- VPt3SSe7 (Pm), neutral point defect S_Pt (site 2 of 3), 24-atom cell: HISS total spin magnetic moment of the cell 2.964 Bohr magnetons, largest single-site spin moment (m_max) 1.774 Bohr magnetons
- Mg2SiO4 (P-3m1), point defect Nb_Mg (site 2 of 2), 1 in 12: PBEsol+SOC total spin magnetic moment of the cell 2.999 Bohr magnetons, largest single-site spin moment (m_max) 2.023 Bohr magnetons, maximum absolute site-resolved orbital moment m_orb 0.036 Bohr magnetons
- chalcopyrite-type CuPN2, point defect Hf_Cu, 1 in 10: DFT (PBEsol) (remark: doubtful: the moment doesn't fit the electron count, so bands are partly filled on this k-mesh) total spin magnetic moment of the cell 2.213 Bohr magnetons, largest single-site spin moment (m_max) 0.478 Bohr magnetons
- AuOCl (R-3), point defect P_O, 1 in 12: optB88-vdW total spin magnetic moment of the cell 0.999 Bohr magnetons, largest single-site spin moment (m_max) 0.218 Bohr magnetons
- KAgRuCl6 (P312), neutral Ag interstitial, 27-atom cell: r²SCAN+rVV10 total spin magnetic moment of the cell 5 Bohr magnetons, largest single-site spin moment (m_max) 1.101 Bohr magnetons
- Ba2PbB6O12 (R-3), point defect Rb_Ba, 1 in 4: DFT (PBEsol) total spin magnetic moment of the cell 1 Bohr magnetons, largest single-site spin moment (m_max) 0.200 Bohr magnetons
- Mo2S3Te (Pmm2), neutral point defect v_Mo (site 4 of 4), 24-atom cell: r²SCAN+rVV10 (remark: doubtful: the moment doesn't fit the electron count, so bands are partly filled on this k-mesh) total spin magnetic moment of the cell 2.845 Bohr magnetons, largest single-site spin moment (m_max) 0.295 Bohr magnetons
- β′-MoO3, point defect Ir_Mo (site 1 of 2), 1 in 8: BEEF-vdW (remark: doubtful: the moment doesn't fit the electron count, so bands are partly filled on this k-mesh) total spin magnetic moment of the cell 2.775 Bohr magnetons, largest single-site spin moment (m_max) 1.145 Bohr magnetons